Computed values

| Crystal | Space group | System | Theory | Remark | Result |
|---|---|---|---|---|---|
| Y2PdCu3Ga4 | C222, orthorhombic | substitutional Si on the Ga site (site 3 of 3), 1 in 12 | PBEsol | - | mean density of states in a window of roughly ±0.4 eV centred on E_F 0.488 states/eV per atom |
| SrMnNiGe2 | I-4m2, tetragonal | neutral vacancy on the Mn sublattice, 25-atom cell | r2SCAN | - | mean density of states in a window of roughly ±0.4 eV centred on E_F 0.487 states/eV per atom; spin polarization P close to the Fermi level 14.81 %; net magnetic moment of the simulation cell (spin only) 12.54 μB; highest spin magnetic moment among all atomic sites 3.619 μB |
| CaNiGa6 | P4/mmm, tetragonal | - | SG4 | - | mean density of states in a window of roughly ±0.4 eV centred on E_F 0.278 states/eV per atom |
| HfCuAl5 | P4/mmm, tetragonal | substitutional Mn on the Cu site, 1 in 4 | vdW-DF2 | - | mean density of states in a window of roughly ±0.4 eV centred on E_F 0.358 states/eV per atom |
| Y6Cu6InGe2 | C2/m, monoclinic | - | r2SCAN | - | mean density of states in a window of roughly ±0.4 eV centred on E_F 0.577 states/eV per atom; excess enthalpy over a mechanical mixture of Cmmm Y2Cu2Ge and Cmmm Y2Cu2In 2.166 meV/atom |
| Sc4GeCBi | P2_1/m, monoclinic | neutral vacancy on the C sublattice, 28-atom cell | r2SCAN+D3(BJ) | - | mean density of states in a window of roughly ±0.4 eV centred on E_F 0.697 states/eV per atom |
| Mn6Ge2P | P-62m, hexagonal | - | r2SCAN+rVV10 | - | mean density of states in a window of roughly ±0.4 eV centred on E_F 0.388 states/eV per atom; spin polarization P close to the Fermi level -40.37 %; highest spin magnetic moment among all atomic sites 3.376 μB |
| BaSrPd2P2 | P-3m1 | Se substituting for P, 1 in 8 | HSE06 | - | mean density of states in a window of roughly ±0.4 eV centred on E_F 0.281 states/eV per atom |
| AgCu2Ga2 | P4/mbm, tetragonal | - | HSE06 | - | mean density of states in a window of roughly ±0.4 eV centred on E_F 0.167 states/eV per atom |
| HfZrAsP | P-6m2, hexagonal | neutral Hf antisite on the Zr site, 32-atom cell | MGGAC | - | mean density of states in a window of roughly ±0.4 eV centred on E_F 0.278 states/eV per atom |
| Hf4CN3 | C2/m, monoclinic | neutral vacancy on the N sublattice (site 4 of 4), 48-atom cell | vdW-DF3-opt2 | - | mean density of states in a window of roughly ±0.4 eV centred on E_F 0.264 states/eV per atom |
| ZrNbZn6 | P4/mmm | - | BEEF-vdW | - | mean density of states in a window of roughly ±0.4 eV centred on E_F 0.562 states/eV per atom |
| Ru3RhPt | P3m1, trigonal | substitutional Pd on the Rh site (next to 6 Rh and 6 Ru), 16.7% Pd | r2SCAN | - | mean density of states in a window of roughly ±0.4 eV centred on E_F 1.057 states/eV per atom |
| YNiAl5 | P4/mmm, tetragonal | substitutional Sc on the Y site, 1 in 4 | PBEsol | - | mean density of states in a window of roughly ±0.4 eV centred on E_F 0.332 states/eV per atom |
| V2CoOs | P4/mmm | - | PBEsol | - | mean density of states in a window of roughly ±0.4 eV centred on E_F 1.085 states/eV per atom; spin polarization P close to the Fermi level 13.53 %; highest spin magnetic moment among all atomic sites 1.313 μB; element-resolved orbital moment for the most magnetic element 0.061 μB; excess enthalpy over a mechanical mixture of Pm-3m VCo and Pm-3m VOs -26.09 meV/atom |
| Pt5SnSb | P4/mmm, tetragonal | - | PBEsol | - | mean density of states in a window of roughly ±0.4 eV centred on E_F 0.388 states/eV per atom |
| Sc2Cu3Ga | R-3m, rhombohedral | - | r2SCAN | - | mean density of states in a window of roughly ±0.4 eV centred on E_F 0.672 states/eV per atom |
| Sc6PtCu5 | Cmmm, orthorhombic | neutral interstitial H atom, 36-atom cell | PBEsol | - | mean density of states in a window of roughly ±0.4 eV centred on E_F 0.738 states/eV per atom |
| La3NiAl5 | P31m, trigonal | - | AM05 | - | mean density of states in a window of roughly ±0.4 eV centred on E_F 0.686 states/eV per atom |
| Hf3Ti3Ge2Si | P31m, trigonal | - | HSE06 | - | mean density of states in a window of roughly ±0.4 eV centred on E_F 0.409 states/eV per atom |
| Sc4IrNi2Cu | R-3m, rhombohedral | - | r2SCAN | - | mean density of states in a window of roughly ±0.4 eV centred on E_F 0.564 states/eV per atom |
| ZrNiAl | P-62m, hexagonal | substitutional Hf on the Zr site, 1 in 9 | PBEsol | - | mean density of states in a window of roughly ±0.4 eV centred on E_F 0.567 states/eV per atom |
| Ge2SbS3 | P-1, triclinic | neutral vacancy on the S sublattice (next to 1 Ge and 2 Sb), 36-atom cell | HISS | - | mean density of states in a window of roughly ±0.4 eV centred on E_F 0.147 states/eV per atom |
| BaLaTe2 | R-3m, rhombohedral | substitutional Se on the Te site, 1 in 14 | HSE12s | doubtful | mean density of states in a window of roughly ±0.4 eV centred on E_F 0.392 states/eV per atom |